Formula & System & Functional & Remark & Lower bound on the uptake rate on Cu(111) relative to that on SiO2 at 150 °C, as log10 & Upper limit of the log10 uptake-rate ratio Cu(111)/SiO2 at 150 °C \\
\hline
bare Cu(111) versus amorphous SiO2 with 4.1 OH per nm² & initial uptake of trimethylaluminium after the inhibitor acetic acid (100 Pa; a full layer wherever it stays), precursor at 10 Pa & transition-state theory on r²SCAN+rVV10 (no better than guessing on published processes) & this method missed its lab check on sticking probabilities; first steps on ideal surfaces, not a film's selectivity; one patch of a glass that a learned potential made; the limits are for a further step that takes 1 s or no time; the slab has a lower form; this approach missed its lab check on selectivity; uptake on Cu(111) is rough; uptake on SiO2 may be too low & -3.1 & 0.4 \\